Computed values

Within HSE06 hybrid DFT, Hf-site Al next to Hf-site Ti (Al$_{Hf}$–Ti$_{Hf}$) in orthorhombic HfO$_2$ [No. 29] (charge 0, spin 1/2, about C1 symmetry, nucleus: Hf with 7 O at 2.05 to 2.29 Å, 3.57 Å from the atom with the most spin) (remark: a lower, rearranged state exists; the electron may be partly the host's own; the isotropic part lacks core polarization) is found to have a ¹⁷⁷Hf principal hyperfine coupling constant (smallest in magnitude) of -6.88 MHz, a ¹⁷⁷Hf principal hyperfine coupling constant (middle by magnitude) of -7.88 MHz and a largest-magnitude principal value of the ¹⁷⁷Hf hyperfine tensor of -7.98 MHz.